PBEsol gives a (110)-oriented surface of BaSrIn in F-43m, no. 216 (slab thickness = 11.5 Å) a surface energy σ of 0.45 J/m2.
LDA gives a sheet of SrGe2As2 in R-3m (1 layer) a calculated E$_g$ of 0.64 eV.
PET-OMat-S (machine-learned potential) predicts that a (010)-oriented surface of ScZr$_4$In in Cmmm, no. 65 (slab thickness = 7.1 Å) (remark: doubtful) has a surface energy σ of 1.60 J/m2.
r2SCAN predicts that a sheet of MnSnS4 has a calculated width of the largest electronic gap close to E$_F$ of 0.558 eV and a calculated E$_{gap}$ (HOMO-LUMO) of 0.558 eV.
PBEsol predicts that the point defect $\mathrm{P_{N}}$ (next to 6 Al) in YSc$_2$Al$_3$N$_6$ in P-3m1, no. 164 (1 out of 24) has a lattice parameter along the a axis of 3.111 Å, a lattice parameter c of 15.19 Å, a doped-site bond distance d$_{avg}$, averaged over the 6 nearest neighbours of 2.307 Å and an atomic volume change ΔΩ/Ω$_0$ of 3.615 %.
MACE-MPA-0 (machine-learned potential) gives the (010) surface of Mn2SbVO6 in P21/c (5.4 Å film) (remark: not the ground state) a surface energy σ of 0.65 J/m2.
PBEsol predicts that Ca$_6$Sc$_2$N$_2$Bi$_3$Sb in C2, no. 5 has a V/N of 24.2 Å3/atom.
MS-PBEl predicts that a (101)-oriented surface of Ca$_4$InSb in P4/mmm, no. 123 (slab thickness = 4.3 Å) (remark: doubtful: it includes the strain energy of another functional's geometry) has a surface energy σ of 0.41 J/m2.
PBEsol+D3(BJ) predicts that BiPO4 in Cmcm has a calculated E$_g$ of 3.81 eV. In experiments on BiPO4 (phase not stated), the optical gap is 4.2 eV (Tauc-type extrapolation, hydrothermal powder, UV-Vis diffuse reflectance).
r²SCAN+rVV10 predicts that a neutral Sc-on-Mn antisite in Sc2MnS4 in Fd-3m (28-atom cell, from the pure elements) (remark: not the ground state; doubtful: it includes the strain energy of another functional's geometry) has a formation enthalpy of -1.39 eV.
MS-B86bl predicts that H2NiSeO5 in C2/c has a calculated width of the largest electronic gap close to E$_F$ of 2.411 eV and a calculated E$_{gap}$ (HOMO-LUMO) of 2.411 eV.
LDA gives the point defect $\mathrm{V_{Te}}^{0}$ (next to 3 Hf) in a sheet of Hf$_2$PtSe$_4$Te$_2$ (supercell size: 27 atoms) (remark: doubtful) an ionization potential of 5.40 eV.
optB88-vdW predicts that a sheet of Hf2SSe3 in Pmn21 (2 layers) has a CBM effective mass of 0.36 mₑ.
LDA predicts that a sheet of InSbSe3 has a conduction band minimum below the vacuum level of 5.08 eV.
r²SCAN+SOC predicts that Ca$_2$W$_2$N$_5$ in C2/m, no. 12 has a DOS within ~0.2 eV of E$_F$ of 0.173 states/eV per atom.
BLYP gives a (100)-oriented surface of beta-zirconium monosilicide (slab thickness = 7.5 Å) (remark: doubtful: it includes the strain energy of another functional's geometry) a surface energy σ of 1.73 J/m2.
r2SCAN predicts that the point defect $\mathrm{Mn_{As}}^{0}$ in CsMnAs in P4/nmm, no. 129 (supercell size: 24 atoms) has a spin polarization near the Fermi level of -4.80 %, a total spin moment m$_s$ of the cell of 5.972 μ_B and a maximum local spin moment of 4.467 μ_B.
PBEsol predicts that the point defect $\mathrm{V_{N}}^{0}$ (next to 4 Al) in Ga$_2$Al$_4$N$_3$As$_3$ in P3m1, no. 156 (supercell size: 36 atoms) has a DOS within ~0.4 eV of E$_F$ of 0.200 states/eV per atom.
HSE12s gives MgRuIn2 in Cmcm a calculated E$_g$ of 0.00 eV.
LDA gives HfZrNb$_2$Se$_6$Te$_2$ in Pm, no. 6 a DOS within ~0.4 eV of E$_F$ of 0.517 states/eV per atom.
HSE12s gives a (11-20)-oriented surface of YAgAl in P-6m2, no. 187 (slab thickness = 11.4 Å) a calculated E$_g$ of 0.00 eV.
r²SCAN+D3(BJ) gives the point defect $\mathrm{P_{Se}}$ (site 3 of 4) in NbSn$_4$S$_6$Se$_4$ in P3m1, no. 156 (1 out of 12) a lattice parameter along the a axis of 3.656 Å, a lattice parameter c of 30.28 Å, a doped-site bond distance d$_{avg}$, averaged over the 3 nearest neighbours of 2.584 Å and an atomic volume change ΔΩ/Ω$_0$ of -0.511 %.
RPA@r²SCAN gives Ru$_2$B$_3$C in Fmm2, no. 42 (remark: doubtful: it includes the strain energy of another functional's geometry) a mixing energy relative to RuB$_2$ and RuC$_2$ in the Pmmn structure of 144.2 meV per atom.
N12 gives the point defect $\mathrm{Sn_{Nb}}$ in niobium tetratelluride in C2/c, no. 15 (1 out of 6) (remark: doubtful: it includes the strain energy of another functional's geometry) an energy of substitution of 2.38 eV.